| formula | space group | functional | net magnetic moment μ [Bohr magnetons per atom] |
|---|---|---|---|
| K₃MgCuBiO₆ | C2 | rev-vdW-DF2 | 0.08 |